Calculated properties

Within PBEsol on HSE06 geometries, a B dopant on a Si site next to a C interstitial in 4H-SiC (4H polytype, charge 0, spin 1/2, on the hexagonal site of Si, about Cs symmetry, nucleus: C with 1 C at 1.52 Å and 3 Si at 1.86 to 1.99 Å, 1.52 Å from the atom with the most spin) is found to have a ¹³C Fermi contact term a of -14.9 MHz, a b(¹³C) (where A∥ = a + 2b) of 2.90 MHz and a spin density integrated over the atom's Voronoi cell of 0.036 electrons.
Within DD-PBE0 on HSE06 geometries, a substitutional B atom next to the vacancy in C (space group No. 227) (charge 0, spin 1/2, about Cs symmetry, nucleus: C with 3 C at 1.50 to 1.51 Å, 2.67 Å from the atom with the most spin) (remark: may be spin-contaminated) is found to have a ¹³C Fermi contact term a of -41.9 MHz, a b(¹³C) (where A∥ = a + 2b) of -18.9 MHz and a spin density integrated over the atom's Voronoi cell of -0.185 electrons.